Calculated properties

AM05 gives SrHgSn$_{2}$ [No. 63] a density of states within about 0.2 eV of the Fermi energy of 0.327 states/eV per atom.
WC gives MgAlGaHfO$_{6}$ [No. 146] a theoretical minimum vertical band gap of 4.607 eV.
DFT-LDA predicts that SnClI [No. 62] has a bulk elastic modulus of 22 GPa.
HSE06 hybrid DFT gives Zr$_{2}$Ti$_{2}$Au [No. 65] a theoretical E$_{g}$ of 0.00 eV.
rev-vdW-DF2 gives Ti$_{4}$O$_{4}$TeS$_{3}$ [No. 107] (remark: doubtful: the gap is so narrow that the bands may be inverted) an average electron effective mass of 1.71 mₑ.
vdW-DF-cx gives C6H6N2O5 [P21/c] (at 2 GPa) a theoretical minimum vertical band gap of 2.288 eV.
DFT-LDA gives Ir$_{7}$Al [No. 139] a density of states within about 0.2 eV of the Fermi energy of 0.774 states/eV per atom.
LDA (VWN) gives NaHS [No. 129] a theoretical minimum vertical band gap of 2.838 eV.
MGGAC gives C$_{14}$H$_{16}$As$_{2}$S$_{6}$ [No. 2] (pressurized to 4 GPa) a theoretical E$_{g}$ of 0.77 eV.
vdW-DF2 predicts that Hf$_{2}$Pt$_{2}$Co$_{2}$ZnGa [No. 115] (pressurized to 1.5 GPa) has a density of states within about 0.2 eV of the Fermi energy of 0.656 states/eV per atom, a spin polarization around the Fermi energy of -19.94 % and a maximum local spin moment of 0.974 Bohr magnetons.
TASK predicts that Sb4MnSe8 [R-3m] (on the lattice of Ti4MnSe8) has a net spin moment of 0.32 μB/atom.
r2SCAN+D3(BJ) predicts that Ti4SnS10 [C2/m] has a theoretical E$_{g}$ of 0.45 eV.
r2SCAN meta-GGA gives La$_{2}$FeIr$_{4}$Pb$_{3}$ [No. 115] a density of states within about 0.2 eV of the Fermi energy of 0.761 states/eV per atom, a spin polarization around the Fermi energy of -38.28 % and a maximum local spin moment of 3.278 Bohr magnetons.
r2SCAN meta-GGA predicts that Ga$_{2}$Al$_{4}$P$_{5}$As [No. 156] ((0001) biaxial strain, ε = -1.5%) has a volume of 20.3 Å³/atom.
r2SCAN meta-GGA predicts that InSbTe$_{2}$ [No. 12] (pressurized to 2 GPa) has a longest center-to-vertex distance in the Te coordination polyhedron of 3.427 angstrom and a ΔV/V$_{0}$ of -6.907 %.
PBEsol+SOC gives NpCl$_{4}$ [No. 141] (remark: doubtful) a density of states within about 0.2 eV of the Fermi energy of 0.891 states/eV per atom.